Calculated properties

- ordered W0.5Mo0.5S2, atomically thin sheet, +1.5% biaxial strain in its plane: GGA-PBEsol conduction band minimum below the vacuum level 4.23 eV
- TiGa3O6 (space group R3), on the lattice of TiIn3O6: r²SCAN average DOS within approximately ±0.2 eV of the Fermi level 0.207 states/eV per atom